First-principles data

hexagonal C2 Cd1 S1 Sc4 [P-6m2] was studied in PBEsol (remark: without LO-TO splitting), where its highest optical phonon frequency at Γ equals 542 cm^-1.

W3CrSi2C6 [P3m1] was studied in PBEsol (remark: without LO-TO splitting), where its highest optical phonon frequency at Γ equals 777 cm^-1.

Within PET-OMat-S (machine-learned potential), tetragonal B1 Ca1 Pd3 [P4mm] (strained +3% in shear between [001] and [110]) (remark: without LO-TO splitting) is found to have a highest optical phonon frequency at Γ of 470 cm^-1.

Cs6OPo2 [P-3m1] was studied in PBEsol (remark: without LO-TO splitting), where its highest optical phonon frequency at Γ equals 212 cm^-1.

Within PET-MAD-S 1.6 (machine-learned potential), stannite Cu2ZnGeSe4 [I-42m] (-2.4% axial strain in the [100] direction) (remark: without LO-TO splitting) is found to have a highest optical phonon frequency at Γ of 251 cm^-1.

Within PBEsol, Ti2In [Cmcm] (-1.5% biaxial strain in the (001) plane) (remark: without LO-TO splitting) is found to have a highest optical phonon frequency at Γ of 288 cm^-1.

Within EAM (force field), orthorhombic Ag1 Co1 Cu1 Ni1 [Pmm2] (remark: without LO-TO splitting) is found to have a highest optical phonon frequency at Γ of 250 cm^-1.

trigonal Ag1 Ga3 La2 [P3m1] (at 1.5 GPa) was studied in HSE06 (remark: without LO-TO splitting), where its highest optical phonon frequency at Γ equals 192 cm^-1.

tetragonal Mg2 Ni2 Y1 [I4/mmm] was studied in HSE06 (remark: without LO-TO splitting), where its highest optical phonon frequency at Γ equals 343 cm^-1.

Within r2SCAN+rVV10, trigonal Ge2 In2 S5 [P-3m1] (remark: without LO-TO splitting) is found to have a highest optical phonon frequency at Γ of 327 cm^-1.

Within PBEsol, hexagonal Ni6 Ta1 Zn1 [P-6m2] (remark: without LO-TO splitting) is found to have a highest optical phonon frequency at Γ of 285 cm^-1.

orthorhombic Pb1 Ti1 [Cmcm] was studied in PBEsol (remark: without LO-TO splitting), where its highest optical phonon frequency at Γ equals 247 cm^-1.